DFT results

When Ba2Ca3Si4 (C2/m, no. 12) is calculated with r²SCAN, the formation energy from the elements is -0.46 eV per atom.

We ran r²SCAN on AlAuNiZr (P-3m1, no. 164) and found that its minimum Zr–Ni interatomic distance is 2.53 Å, its minimum Ni–Al interatomic distance is 2.54 Å and its minimum Au–Al interatomic distance is 2.60 Å.

We ran r²SCAN on InNi2Y (Pmma, no. 51) and found that its shortest Ni–Ni distance is 2.48 Å, its minimum Ni–In interatomic distance is 2.61 Å and its minimum Y–Ni interatomic distance is 2.65 Å.

When K2O6PaPu (P4/mmm, no. 123) is calculated with r2SCAN+U, the minimum Pu–O interatomic distance is 2.12 Å, the minimum Pa–O interatomic distance is 2.16 Å and the minimum K–O interatomic distance is 2.99 Å.

We ran r²SCAN on Ta2VRu3 (Pmma) and found that its formation energy from the elements is -0.34 eV per atom.

When Ge2MnPd7 (I4/mmm, no. 139) is calculated with r²SCAN, the Mn 3d PDOS at EF (states/eV/Mn atom) is 0.18, the Pd 4d PDOS at EF (states/eV/Pd atom) is 0.19, the Ge 4s PDOS at EF (states/eV/Ge atom) is 0.073 and the Ge 4p PDOS at EF (states/eV/Ge atom) is 0.37.

We ran r2SCAN+U on AlO6V3 (C2, no. 5) and found that its elastic constant C46 is 5.3 GPa.

We ran r²SCAN on As4Pd4VZr2 (Pm, no. 6) and found that its average Zr Bader charge is 1.70 e, its average V Bader charge is 1.15 e, its average Pd Bader charge is -0.44 e and its average As Bader charge is -0.70 e.

When As2BaO8Sc (C2/m, no. 12) is calculated with r²SCAN, the magnitude of the Sc quadrupole coupling constant is 4.78 MHz, the highest pure quadrupole resonance frequency of scandium is 1.02 MHz, the arsenic electric field gradient (Vzz) is 4.23 ×10²¹ V/m², the η of the EFG at As is 0.19, the magnitude of the As quadrupole coupling constant is 31.8 MHz and the highest pure quadrupole resonance frequency of arsenic is 16.0 MHz.

We ran r2SCAN+U on O8TlV4 (Cm, no. 8) and found that its average volume per atom is 11.4 Å^3/atom.

When SnP3 (R-3m) is calculated with r²SCAN, the elastic constant C11 is 117 GPa, the elastic constant C12 is 32.7 GPa, the elastic constant C13 is 32.8 GPa, the elastic constant C33 is 47.1 GPa, the elastic constant C44 is 31.8 GPa and the elastic constant C14 is 16.8 GPa.

We ran r2SCAN+rVV10 on BiIn4 (P-3m1, no. 164) and found that its average volume per atom is 27.2 Å^3/atom.

We ran r²SCAN on CaHfLa2O6 (R3, no. 146) and found that its number of electrons in occupied 5d states per La atom is 1.2, its centre of gravity of the occupied La 5d states with respect to the top of the valence band is -1.97 eV, its number of electrons in occupied 4f states per La atom is 0.2, its centre of gravity of the occupied La 4f states with respect to the top of the valence band is -1.08 eV, its number of electrons in occupied 5d states per Hf atom is 1.7 and its centre of gravity of the occupied Hf 5d states with respect to the top of the valence band is -2.39 eV.

When spinel Cr2MnO4 is calculated with r2SCAN+U, the ⟨V_Bader⟩(Mn) is 11.8 Å³, the ⟨V_Bader⟩(Cr) is 7.7 Å³ and the ⟨V_Bader⟩(O) is 12.0 Å³.

We ran r²SCAN on La2PtAu3Ge4 (P-4m2) and found that its Drude plasma energy ħΩ_p is 4.33 eV, its r.m.s. Fermi speed is 6.03 ×10⁵ m/s, its product of resistivity and mean free path is 17.3 ×10⁻¹⁶ Ω m², its minimum plasma energy ħω_p is 3.45 eV, its ωp,max is 4.71 eV and its ρλ along the most favorable axis is 14.7 ×10⁻¹⁶ Ω m².

We ran r²SCAN on Ga9Ir2Y3 (Immm, no. 71) and found that its density of states at the Fermi level is 0.25 per eV per atom.

We ran r²SCAN on Na4O5Os (I4, no. 79) and found that its TC is 61 K, its MFA critical temperature Tc is 78 K, its paramagnetic Curie–Weiss temperature is 78 K, its magnon band width is 36 meV, its spin wave stiffness D is 97 meV Å² and its exchange stiffness is 0.65 pJ/m.

When TaTe5 (Cmcm) is calculated with r2SCAN+rVV10, the shortest Te–Te distance is 2.79 Å and the minimum Ta–Te interatomic distance is 2.85 Å.

When C13H15Cl2NO2 (P-1) is calculated with r2SCAN+rVV10, the number of electrons in occupied 2p states per N atom is 3.4, the centre of gravity of the occupied N 2p states with respect to the top of the valence band is -7.05 eV, the number of electrons in occupied 3p states per Cl atom is 5.4 and the centre of gravity of the occupied Cl 3p states with respect to the top of the valence band is -2.03 eV.

We ran r²SCAN on CuPdRhTi (F-43m, no. 216) and found that its interband imaginary permittivity ε″ at 0.5 eV is 55, its interband imaginary permittivity ε″ at 0.75 eV is 53, its interband imaginary permittivity ε″ at 1 eV is 45, its interband imaginary permittivity ε″ at 1.25 eV is 38, its interband imaginary permittivity ε″ at 1.5 eV is 30 and its interband imaginary permittivity ε″ at 2 eV is 19.

We ran r²SCAN on BaYCu2Ge2 (P-3m1) and found that its elastic constant C11 is 143 GPa, its elastic constant C12 is 25.5 GPa, its elastic constant C13 is 49.2 GPa, its elastic constant C33 is 84.2 GPa, its elastic constant C44 is 34.0 GPa and its elastic constant C14 is 6.0 GPa.

We ran r²SCAN on CoMn3 (Cmcm, no. 63) and found that its volume magnetization μ0M is 1.01 T and its spin polarization at the Fermi level is -6 %.

We ran r2SCAN+SOC on Co7Fe (Im-3m, no. 229) and found that its iron orbital moment m_orb for S ∥ a is 0.049 Bohr magnetons.

When AgBa2IrZn6 (Fm-3m, no. 225) is calculated with r²SCAN, the Ba 5d PDOS at EF (states/eV/Ba atom) is 1.05, the Ir 5d PDOS at EF (states/eV/Ir atom) is 0.38, the Ag 4d PDOS at EF (states/eV/Ag atom) is 0.027 and the Zn 3d PDOS at EF (states/eV/Zn atom) is 0.006.